With r2SCAN on HSE06 geometries, we obtain for a defect pair of a Si dopant on a Hf site and a Sc dopant on a Hf site (SiHf–ScHf) in m-HfO2 (charge -2, spin 1/2, about C1 symmetry, nucleus: O with 3 Hf at 2.06 to 2.15 Å, 2.78 Å from the atom with the most spin) (remark: in a test radical the isotropic part was over 25% off the all-electron value) an isotropic hyperfine interaction with the oxygen-17 nucleus of -30.7 MHz and an axial component of the ¹⁷O hyperfine tensor, (A∥ − A_iso)/2 of -2.78 MHz.